First-principles data

AlInSrF6 (space group #149) by r²SCAN => crystallographic density Dx 3.615 g/cc, mean nearest-neighbour distance 1.992 angstrom, unit-cell parameter a 5.848 angstrom, length of lattice vector c 5.325 angstrom, Sr-site bond length averaged over the 6 nearest neighbours 2.414 angstrom
PbNbTiHf (space group #99) by r²SCAN => crystallographic density Dx 10.86 g/cc, mean nearest-neighbour distance 2.922 angstrom, unit-cell parameter a 3.536 angstrom, length of lattice vector c 6.436 angstrom, Pb-site bond length averaged over the 14 nearest neighbours 3.210 angstrom
InKBr3 (space group #148) by r²SCAN => crystallographic density Dx 3.605 g/cc, mean nearest-neighbour distance 2.878 angstrom, unit-cell parameter a 8.166 angstrom, length of lattice vector c 18.84 angstrom, average Br-site bond length (first coordination sphere) 2.706 angstrom
Zn4SbP3Br4 (space group Cm) by r2SCAN+D3(BJ) => crystallographic density Dx 4.369 g/cc, mean nearest-neighbour distance 2.367 angstrom, unit-cell parameter a 8.401 angstrom, lattice parameter b 7.350 angstrom, length of lattice vector c 10.02 angstrom, lattice angle β of the conventional cell 102.1 degrees